- ordered Ge0.25Si0.75O2 [P321], P321 ordering, 50% unlike pairs: rigid-ion Morse (force field) energy relative to the P3 ordering -0.001 meV per atom